First-principles data

1. AlIn3S4 (space group Pm-3m, cubic): PET-OMat-S (machine-learned potential) bulk modulus 57 GPa
2. CaTaO3 (space group P4/mbm, tetragonal): DFT-LDA bulk modulus 195 GPa
3. Ti6PtIn (space group Pm-3): GGA-PBEsol bulk modulus 142 GPa
4. KInRuH6 (space group P312, trigonal): GGA-PBEsol bulk modulus 40 GPa
5. LaFe2Si (space group R-3m, rhombohedral): MACE-MPA-0 (machine-learned potential) bulk modulus 84 GPa
6. In3Ga3Al2Sb8 (space group R3m): GGA-PBEsol bulk modulus 48 GPa
7. TaNi2Cu (space group I-4m2, tetragonal): SevenNet-l3i5 (machine-learned potential) bulk modulus 192 GPa
8. LaMnBiO6 (space group P312): GGA-PBEsol (remark: not the ground state) bulk modulus 136 GPa